Simulation summary

BaAl (space group R-3m, No. 166)
functional: r2SCAN+rVV10
imaginary part of the interband dielectric function at 3 eV: 5.2
imaginary part of the interband dielectric function at 5 eV: 3.6

hP12-WB2 (space group P63/mmc)
functional: r2SCAN meta-GGA
imaginary part of the interband dielectric function at 3 eV: 14
imaginary part of the interband dielectric function at 5 eV: 10

ZrTi2Ru (space group Immm, No. 71)
functional: r2SCAN meta-GGA
imaginary part of the interband dielectric function at 3 eV: 17
imaginary part of the interband dielectric function at 5 eV: 11

Cr6RuSi (space group Pm-3)
functional: r2SCAN meta-GGA
imaginary part of the interband dielectric function at 0.5 eV: 72
imaginary part of the interband dielectric function at 0.75 eV: 68
imaginary part of the interband dielectric function at 1 eV: 59
imaginary part of the interband dielectric function at 1.25 eV: 49
imaginary part of the interband dielectric function at 1.5 eV: 42
imaginary part of the interband dielectric function at 2 eV: 35

CeCm4O10 (space group I4/mmm, No. 139)
functional: r2SCAN meta-GGA
imaginary part of the interband dielectric function at 0.5 eV: 19
imaginary part of the interband dielectric function at 0.75 eV: 5.7
imaginary part of the interband dielectric function at 1 eV: 3.0
imaginary part of the interband dielectric function at 1.25 eV: 1.8
imaginary part of the interband dielectric function at 1.5 eV: 1.0
imaginary part of the interband dielectric function at 2 eV: 2.9

Pd7CuAg4 (space group P-3m1, No. 164)
functional: r2SCAN meta-GGA
imaginary part of the interband dielectric function at 3 eV: 9.6
imaginary part of the interband dielectric function at 5 eV: 4.9

V3W2 (space group C2/m, No. 12)
functional: r2SCAN meta-GGA
imaginary part of the interband dielectric function at 3 eV: 20
imaginary part of the interband dielectric function at 5 eV: 18

VNiRuRh (space group Pmmm, No. 47)
functional: r2SCAN meta-GGA
imaginary part of the interband dielectric function at 0.5 eV: 51
imaginary part of the interband dielectric function at 0.75 eV: 70
imaginary part of the interband dielectric function at 1 eV: 81
imaginary part of the interband dielectric function at 1.25 eV: 77
imaginary part of the interband dielectric function at 1.5 eV: 68
imaginary part of the interband dielectric function at 2 eV: 51

HfWZn4 (space group F-43m)
functional: r2SCAN meta-GGA
imaginary part of the interband dielectric function at 3 eV: 17
imaginary part of the interband dielectric function at 5 eV: 13

Sc2Ni2Ga (space group Cmmm)
functional: r2SCAN meta-GGA
imaginary part of the interband dielectric function at 3 eV: 13
imaginary part of the interband dielectric function at 5 eV: 7.9

La3Ag4Si4 (space group Immm, No. 71)
functional: r2SCAN meta-GGA
imaginary part of the interband dielectric function at 0.5 eV: 42
imaginary part of the interband dielectric function at 0.75 eV: 37
imaginary part of the interband dielectric function at 1 eV: 24
imaginary part of the interband dielectric function at 1.25 eV: 20
imaginary part of the interband dielectric function at 1.5 eV: 14
imaginary part of the interband dielectric function at 2 eV: 16

HfCo3B (space group Pm-3m, No. 221)
functional: r2SCAN meta-GGA
imaginary part of the interband dielectric function at 3 eV: 16
imaginary part of the interband dielectric function at 5 eV: 13

Pd2AgZn9 (space group P4/mmm)
functional: r2SCAN meta-GGA
imaginary part of the interband dielectric function at 0.5 eV: 56
imaginary part of the interband dielectric function at 0.75 eV: 23
imaginary part of the interband dielectric function at 1 eV: 9.8
imaginary part of the interband dielectric function at 1.25 eV: 6.4
imaginary part of the interband dielectric function at 1.5 eV: 10
imaginary part of the interband dielectric function at 2 eV: 14

Ca2MgAu6 (space group P-3m1, No. 164)
functional: r2SCAN meta-GGA
imaginary part of the interband dielectric function at 3 eV: 4.5
imaginary part of the interband dielectric function at 5 eV: 5.8

Mg2AgBi (space group P4/mmm, No. 123)
functional: r2SCAN meta-GGA
imaginary part of the interband dielectric function at 3 eV: 8.0
imaginary part of the interband dielectric function at 5 eV: 2.8

Hf3InB (space group Pm-3m)
functional: r2SCAN meta-GGA
imaginary part of the interband dielectric function at 3 eV: 34
imaginary part of the interband dielectric function at 5 eV: 7.2